Task: estimate the BEEF-vdW result for Cu2In2Te3S (space group No. 5).
Answer: excess enthalpy over a mechanical mixture of I-42d CuInS2 and I-42d CuInTe2 19.00 meV per atom

Task: estimate the TM result for InCuSb2 (space group No. 65).
Answer: volume per atom 24 A^3/atom

Q: What does r2SCAN give for Nb5Ru (space group P4/mmm)?
A: The bulk resistivity × MFP, c direction is 13.80 10⁻¹⁶ Ω m².

Q: What does PBEsol give for Y2PdZnAl4 (space group Amm2)?
A: The bulk modulus B is 95 GPa.